Simulation summary

At the r²SCAN + T-matrix and Boltzmann transport level, substitutional Al on the C site (Al_C) in 3C-silicon carbide (defect density 1e20 cm-3, +1 charge state, 2 unpaired spins, electron-phonon scattering not included) (remark: this method missed its lab check on dopants that give free carriers; the defect's scattering is probably a little low; leaves out scattering by the defect's spin or reorientation; may not be converged in the phonon mesh; rough, as its electronic state depends on the k-points) shows a lattice thermal conductivity (T = 300 K, boundary mean free path Λ_b = 20 nm) of 25.7 W/m·K, a lattice thermal conductivity (T = 300 K, boundary mean free path Λ_b = 100 nm) of 50.0 W/m·K and a lattice thermal conductivity (T = 300 K, boundary mean free path Λ_b = 1000 nm) of 79.8 W/m·K.
At the r²SCAN+SOC + Boltzmann transport with a constant mean free path level, orthorhombic SrAg (Pnma) (crystal structure from r²SCAN, cell edges b, c, a in order of increasing length) (remark: the same calculation in r2SCAN missed its lab check) shows a low-field ordinary Hall constant at 295 K for a field applied along the a direction (positive if hole-like) of 4.25 ×10⁻¹⁰ m³/C, an ordinary low-field Hall coefficient R_H for B ∥ b at 295 K (negative for electrons) of -2.20 ×10⁻¹⁰ m³/C, a low-field ordinary R_H (295 K, H ∥ c) of -0.012 ×10⁻¹⁰ m³/C and a direction-averaged ordinary low-field Hall coefficient R_H at 295 K (negative for electrons) of 0.679 ×10⁻¹⁰ m³/C.
According to RPBE ΔSCF on r²SCAN+rVV10 geometries, a Mg atom (in C5H5Mg; bonded to 5 C, and to 3 Co of the surface) of reacted MgCp2 (split into C5H5Mg (on Co) and C5H5 (on Co)) on bare Co(0001) slab (adsorbed at an areal density of 1.19/nm²) (remark: not checked against measurements; other products may be lower) has a core-level Mg 2p3/2 binding-energy shift (relative to Mg bonded to 10 C in gaseous MgCp2, after adding the adsorbate-free surface's work function) of -1.88 eV.
At the ωB97M-V//ωB97X-D3(BJ) level, the reaction NbOCl(g) → NbCl(g) + O(g) (remark: not checked against measurements) shows a bond dissociation energy at 0 K of 7.41 eV.
According to PBEsol on r²SCAN geometries, interstitial Ca in amorphous Si4O5N2 (Fermi energy at midgap) (remark: not checked against measurements; a learned potential made the glass; no lower charge was tried) has a minimum-energy charge state q of 0.00 e.
At the harmonic transition-state theory on optB88-vdW//rev-vdW-DF2 level, the surface reaction SiH2I(a) → SiH2(a) + I(a) on the Si termination of hexagonal MoSi2(10-11) (remark: the same calculation in rev-vdW-DF2 missed its lab check on barriers; the surface itself rearranges) shows a log₁₀ of the forward rate constant k_f (s⁻¹) at 200 °C of 11.7, a log₁₀ of the forward rate constant k_f (s⁻¹) at 300 °C of 11.8, a log₁₀ of the forward rate constant k_f (s⁻¹) at 400 °C of 12.0 and a 300 °C reverse rate constant per site at unit coverages, log10(k/s⁻¹) of 7.6.
According to r²SCAN+rVV10, the reaction MoCl5 → MoCl4* + Cl* at a full inhibitor layer of ethanol (bound by EtOH + OH* → C2H5O* + H2O; 5.9 per nm²) on non-crystalline HfO2 with 6.7 surface OH groups per square nanometer (in-plane cell area 1.19 nm²) (remark: not checked against measurements; a product has no bond to the surface, and might desorb; a surface atom is drawn up, over an unknown barrier; one patch of a glass that a learned potential made) has an energy of the adsorbed products relative to the separated reactants of -1.29 eV.
At the HSE06 (partly with r²SCAN force constants) + T-matrix and Boltzmann transport level, the O vacancy in sapphire (aluminum oxide) (1 × 10²⁰ neutral defects per cubic centimeter) (remark: the same calculation in r2SCAN missed its lab check; a lower structure may have been missed; this charge state may not be the stable one) shows a 300 K lattice thermal conductivity k_⊥c of 33.1 W/m·K and a lattice thermal conductivity along the c axis at 300 K of 34.6 W/m·K.
According to HSE, substitutional Ni on the Al site (Ni_Al) in zinc-blende aluminium phosphide (F-43m) (remark: this method missed its lab check) has a maximum stable charge state, q_max of 0.00 e and a lower limit of the stable charge states of -1 e.
According to B2GP-PLYP-D3(BJ)//ωB97X-D3(BJ), Cl-atom loss on electron ionization of gaseous CoCl2Br (products: CoClBr⁺ + Cl + 2 e⁻) (remark: not checked against measurements) has a 0 K thermochemical threshold energy of 12.43 eV.
According to ωB97M-V//ωB97X-D3(BJ), the gas-phase dissociation AlCl2(OtBu) → AlCl(OtBu) + Cl (remark: not checked against measurements) has a bond dissociation energy at 0 K of 5.13 eV.
At the r²SCAN+rVV10//rev-vdW-DF2 level, the formation of C* and OH* from CH* and O* on the Ru(0001) facet (remark: the same calculation in rev-vdW-DF2 missed its lab check) shows a transition-state energy relative to the separately adsorbed reactants of 2.02 eV.
At the transition-state theory on r²SCAN+rVV10 level, SnCl4 adsorbed on amorphous Si3N4 with 4.3 NH2 and 4.3 NH per 100 Å² of surface (in-plane cell area 1.16 nm²) (remark: not checked against measurements; one patch of a glass that a learned potential made; the slab has a lower form) shows an Arrhenius parameter E_a of molecular desorption at 250 °C of 1.49 eV, a log10 of the pre-exponential for desorption of the adsorbed molecule without reaction, in s⁻¹, at 250 °C of 17.9, a 150 °C rate constant for desorption as the intact molecule, as log10(k/s⁻¹) of 0.1, a 250 °C rate constant for desorption as the intact molecule, as log10(k/s⁻¹) of 3.5, a 350 °C rate constant for desorption as the intact molecule, as log10(k/s⁻¹) of 5.8 and a 450 °C rate constant for desorption as the intact molecule, as log10(k/s⁻¹) of 7.5.
At the r²SCAN+rVV10 level, Al(100) slab, initially bare, with O surface coverage of 3.1 atoms per square nanometre (1.27 nm² slab cell) (remark: a rebuilt layer, which a real surface needn't reach; from a provisional projection) shows a mean ICOHP per O-Al bond, added O with 3 Al neighbors of -5.12 eV and an average O–Al ICOBI of added O atoms coordinated to 3 Al of 0.51.
According to r²SCAN, the Cu (fcc)/HfSi2 (C49) interface in the (111)/(001) orientation (bottom-to-top order, 19:4 surface-cell match, maximum strain 1.9%, 1° twist between close-packed rows of successive crystals) (remark: an idealized interface) has a d_int between the lower Cu and the upper HfSi2 of 2.05 angstrom, a shortest interfacial Cu–Si bond length, lower Cu to upper HfSi2 of 2.23 angstrom and a shortest interfacial Cu–Hf bond length, lower Cu to upper HfSi2 of 2.57 angstrom.
According to scalar-relativistic r²SCAN, a pair of neutral W and Os atoms in vacuum (lowest-lying electronic state obtained) has a HOMO energy at 1 Å of -4.51 eV, a HOMO energy at 1.1 Å of -4.34 eV, a HOMO energy at 1.2 Å of -4.22 eV, a HOMO energy at 1.3 Å of -3.13 eV, a HOMO energy at 1.4 Å of -3.35 eV and a HOMO energy at 1.5 Å of -3.54 eV.
According to harmonic transition-state theory on rev-vdW-DF2, MoI4_ads → MoI3_ads + I_ads on silicon-terminated Mo3Si(110) (remark: this method missed its lab check on barriers; it probably has a faster way to split) has a log₁₀ of the forward rate constant k_f (s⁻¹) at 200 °C of 9.9, a log₁₀ of the forward rate constant k_f (s⁻¹) at 300 °C of 10.4, a log₁₀ of the forward rate constant k_f (s⁻¹) at 400 °C of 10.8, a 300 °C reverse rate constant per site at unit coverages, log10(k/s⁻¹) of 2.1 and a base-10 logarithm of the reactive sticking coefficient at 300 °C of 0.0.
At the r²SCAN+rVV10 level, a periodic (100) heterostructure of rutile-structured TiO2 and HfO2 (P2 phase, 5/1 stacking of cation planes, no applied stress) (remark: not checked against measurements; the rutile cell can't hold a distortion that may lower it) shows an effective CN of Hf atoms of 6, a maximum hafnium offset with respect to its site in the ideal structure of 0.00 angstrom and a maximum oxygen offset with respect to its site in the ideal structure of 0.12 angstrom.
At the LAK level, YAu2 (I4/mmm) (r2SCAN structure) shows a Fermi velocity averaged over the Fermi surface of 7.76 ×10⁵ m/s.
According to r²SCAN+rVV10 with PBEsol's Born charges and ε∞, perovskite SrTiO3 with 6 Sn for Ti in 8 formula units (one quasi-random cell, stress-free, space group P21, pseudocubic axes a ≤ b ≤ c, single domain at 0 K and fixed strain) (remark: this method missed its lab check; omits the quantum motion that keeps real SrTiO3 non-polar) has an average static dielectric constant of 23.0, a total (electronic + ionic) dielectric constant along a of 23.0, a total (electronic + ionic) dielectric constant along b of 23.5 and a static permittivity ε_c of 22.5.
According to LAK on r²SCAN geometries, a Zn atom (bonded to 4 O; 2.76 Å from the defect) (the lower in coupling of 2 such) at an O vacancy holding two H (charge +2; as one H on metal and a hydroxyl; the missing O was bonded to 2 In and 2 Zn; nearest metals In at 2.0 Å, Zn at 2.1 Å, In at 2.7 Å, Zn at 3.3 Å and Zn at 3.4 Å) in amorphous indium-zinc oxide (2:1 In:Zn) (remark: such values missed their lab check; a learned potential made the glass) has a ⁶⁷Zn NMR quadrupolar coupling parameter C_Q of -32.3 MHz.
According to DFT-LDA, wurtzite GaN with Li on 2.08% of the cation sites and Zr on 4.17% of the cation sites (stress-free, one quasi-random Ga45Zr2LiN48 cell, lowest unconstrained path found for polarization reversal in 48 formula units) (remark: not checked against measurements) has a transition-state energy for polarization switching, relative to the initial polar state of 110.5 meV per formula unit.
According to harmonic transition-state theory on r²SCAN+rVV10//rev-vdW-DF2, the reaction CH3N(CH2)NH2* → CH2N(CH2)NH2* + H* on Cu(111) (remark: the same calculation in rev-vdW-DF2 missed its lab check on barriers) has a log₁₀ of the forward rate constant k_f (s⁻¹) at 200 °C of 3.9, a log₁₀ of the forward rate constant k_f (s⁻¹) at 300 °C of 5.8, a log₁₀ of the forward rate constant k_f (s⁻¹) at 400 °C of 7.1 and a 300 °C reverse rate constant per site at unit coverages, log10(k/s⁻¹) of 8.6.
At the HSE06 on r²SCAN geometries level, an O atom (bonded to 2 In, 1 Ga and 1 Zn; 2.36 Å from the defect) at an O vacancy holding one H (charge -1; as H on metal; the missing O was bonded to 2 In and 1 Ga; nearest metals Ga at 1.7 Å, In at 1.8 Å, In at 2.2 Å, Ga at 3.3 Å and Zn at 3.5 Å) in a-InGaZnO4 cooled at a rate of 3 × 10¹² K/s (remark: such values missed their lab check; a learned potential made the glass; it may ionize in a larger cell; metals trap two of the electrons, and in HSE06 such forms are almost never as stable as charge +1) shows a ¹⁷O quadrupole coupling constant (C_Q) of 2.08 MHz.
According to DFT-LDA, rock-salt MgO with 2 Be for Mg in 16 formula units (one quasi-random cell, (111) film clamped to the lattice of NbN, space group P1, pseudocubic axes a ≤ b ≤ c) (remark: not checked against measurements; includes local shifts around the defects) has an average polar displacement of Mg along a of 0.027 angstrom, an average polar displacement of Mg along b of 0.032 angstrom, a mean Mg polar displacement ⟨u_c⟩ of 0.028 angstrom and an ionic polarization P_ion (nominal charges) of 22.2 μC/cm².
At the r²SCAN ΔSCF level, an O atom (neighbours Ga at 1.80 Å (which has 4 O), Ga at 1.87 Å (4 O), Ga at 1.91 Å (5 O)) in a-InGaZnO (In:Ga:Zn = 1:2:1) (defect-free quenched configuration #1) (remark: not checked against measurements; a learned potential made the glass) shows a ΔBE(O 1s) relative to the O mean in the defect-free film of 0.93 eV.
At the r²SCAN on HSE06 geometries level, the vacancy-vacancy pair (V_O–V_O) in zircon-type hafnium orthosilicate (charge -3, spin 1/2, about C1 symmetry, nucleus: O with 1 Si at 1.62 Å and 2 Hf at 2.17 to 2.36 Å, 3.7 Å from the atom with the most spin) (remark: the sign means little, as η is near 1) shows an eQV_zz/h at the ¹⁷O nucleus of 2.55 MHz.
At the scalar-relativistic CCSD(T) level, an isolated pair of neutral O and Zn atoms (lowest electronic state found, relative to the separate atoms) (remark: not checked against measurements) shows an interaction potential at an internuclear distance of 0.4 Å of 926.6 eV, an interaction potential at an internuclear distance of 0.45 Å of 645.9 eV, an interaction potential at an internuclear distance of 0.5 Å of 460.2 eV, an interaction potential at an internuclear distance of 0.6 Å of 248.6 eV, an interaction potential at an internuclear distance of 0.7 Å of 143.3 eV and an interaction potential at an internuclear distance of 0.8 Å of 85.55 eV.
At the r²SCAN+rVV10 level, the reaction Mg-O + H2O → Mg-OH + H-O of one molecule with one Mg-O bond in amorphous MgAl2O4 (at one 2.2 Å bond picked as typical, with the attacked Mg bonded to 5 O, and the leaving O to 2 Al and 2 Mg at angles of 90°, 95° and 106° to the bond) (remark: a learned potential made the glass; other bonds change too) shows a zero-point energy correction to the pre-reaction complex energy (relative to the free gas and the empty glass) of 0.13 eV, a zero-point correction to E_TS, with the free gas and the empty glass as reference of 0.09 eV and a reaction-energy zero-point correction ΔZPE (free gas and pristine glass as reference) of 0.16 eV.
According to transition-state theory on optB88-vdW//r²SCAN+rVV10, the reaction Ru(dmbd)(CO)3 → Ru(dmbd)(CO)2* + CO* (Ru(dmbd)(CO)3 = tricarbonyl(2,3-dimethylbutadiene)ruthenium) at a full inhibitor layer of acetylacetone (enol) (bound by Hacac → C5H7O2* + ½ H2; 3.4 per nm²), less one molecule per cell, on pristine TiN(100) (1.78 nm² slab cell, gas phase at 10 Pa) (remark: not checked against measurements; its electronic state is in doubt; the product can fall back, so it assumes a further step that takes 1 s; with estimated vibrations) has a log10 of the site-normalised net rate (s⁻¹) at 150 °C, parallel reactions not considered of -11.9, a log10 of the site-normalised net rate (s⁻¹) at 250 °C, parallel reactions not considered of -12.7 and a log10 of the site-normalised net rate (s⁻¹) at 350 °C, parallel reactions not considered of -13.3.
According to RPBE ΔSCF on r²SCAN+rVV10 geometries, a Sn atom (bonded to 3 N and C) of gaseous tris(dimethylamido)(methyl)tin (SnMe(NMe2)3) (isolated, in vacuum) has a core-level Sn 3d5/2 binding-energy shift (relative to Sn bonded to 4 C in gaseous SnMe4) of 0.20 eV.
At the ωB97M-V//PBE0-D3(BJ) level, the gas-phase reaction InMe2(OiPr) → InMe2 + OiPr (remark: not checked against measurements) shows a reaction enthalpy for bond cleavage at 298 K of 338.1 kJ/mol, a Gibbs energy change on reaction at 298 K and 1 bar of 286 kJ/mol, a Gibbs energy change on reaction at 500 K and 1 bar of 247 kJ/mol and a Gibbs energy change on reaction at 700 K and 1 bar of 209 kJ/mol.